DFT results

[r2SCAN molecular dynamics] WS2, recoiling W atom, 2H polytype, bonded to 6 S, 150-atom cell at 0 K, at r2SCAN+rVV10's lattice, kicked about 3° off the line of one of its bonds, towards that neighbour, 3° from pointing at a bonded neighbour, 130° from the c axis, on a line that passes 0.1 Å from the S atom 2.4 Å ahead, one trajectory after a recoil of 27.1 eV: distance of the struck atom from its site (at 93.78 fs) = 3.17 Å, distance of the struck atom from its site (at 142.21 fs) = 3.83 Å, distance of the struck atom from its site (at 213.3 fs) = 4.42 Å, distance of the struck atom from its site (at 316.9 fs) = 4.38 Å, distance of the struck atom from its site (at 474.34 fs) = 3.81 Å, distance of the struck atom from its site (at 707.9 fs) = 3.13 Å
[r2SCAN molecular dynamics] AlSb (space group F-43m), recoiling Al atom, bonded to 4 Sb, 144-atom cell at 0 K, kicked along [0.34 0.92 -1], 49° from pointing at a bonded neighbour, on a line that passes 1.1 Å from the Al atom 4.2 Å ahead, one trajectory after a recoil of 7.57 eV: distance of the struck atom from its site (at 4.38 fs) = 0.32 Å, distance of the struck atom from its site (at 5.94 fs) = 0.43 Å, distance of the struck atom from its site (at 7.54 fs) = 0.54 Å, distance of the struck atom from its site (at 10.84 fs) = 0.76 Å, distance of the struck atom from its site (at 16.18 fs) = 1.09 Å, distance of the struck atom from its site (at 23.86 fs) = 1.52 Å
[r2SCAN molecular dynamics] BN (space group F-43m), recoiling N atom, bonded to 4 B, 184-atom cell at 0 K, kicked about 3° off [110], 33° from pointing at a bonded neighbour, on a line that passes 0.1 Å from the N atom 2.5 Å ahead, one trajectory after a recoil of 29.7 eV: distance of the struck atom from its site (at 26.81 fs) = 2.21 Å, distance of the struck atom from its site (at 38.47 fs) = 2.40 Å, distance of the struck atom from its site (at 57.71 fs) = 2.39 Å, distance of the struck atom from its site (at 86.52 fs) = 2.13 Å, distance of the struck atom from its site (at 131.61 fs) = 2.31 Å
[r2SCAN molecular dynamics] aluminum arsenide (space group F4̄3m, cubic), As primary knock-on atom (PKA), PKA bonded to 4 Al, 144-atom supercell, T = 0 K, recoil about 3° off [100] and 52° from the direction to a bonded neighbor, impact parameter 1.9 Å with the Al atom 4.3 Å ahead, single trajectory at a PKA energy of 13.1 eV: distance of the struck atom from its site (at 62.31 fs) = 2.61 Å, distance of the struck atom from its site (at 89.66 fs) = 3.20 Å, distance of the struck atom from its site (at 133.49 fs) = 3.53 Å, distance of the struck atom from its site (at 201.67 fs) = 3.52 Å, distance of the struck atom from its site (at 303.93 fs) = 3.17 Å
[r2SCAN molecular dynamics] tungsten diselenide, Se primary knock-on atom (PKA), 2H stacking, 3 W nearest neighbours, 0 K, 150-atom cell with r2SCAN+rVV10 lattice parameters, initial velocity roughly 3° from [0001], at 47° to a bond, line of flight passing 0.2 Å from the Se atom 3.3 Å ahead, individual trajectory for a 42.8 eV recoil: distance of the struck atom from its site (at 697.29 fs) = 0.56 Å, distance of the struck atom from its site (at 1044.54 fs) = 0.23 Å, distance of the struck atom from its site (at 1557.76 fs) = 0.22 Å
[r2SCAN molecular dynamics] antimony tritelluride, Sb primary knock-on atom (PKA), tetradymite, 140-atom cell, T = 0 K, lattice relaxed with r2SCAN+rVV10, knock-on atom with 6 Te neighbours, launched along [-1 0.13 0.87 0.07], 18° from pointing straight at a bonded neighbour, 0.9 Å miss distance from the Te atom 2.8 Å ahead, one MD trajectory, recoil energy 32.6 eV: distance of the struck atom from its site (at 864.06 fs) = 3.99 Å, distance of the struck atom from its site (at 1291.56 fs) = 3.86 Å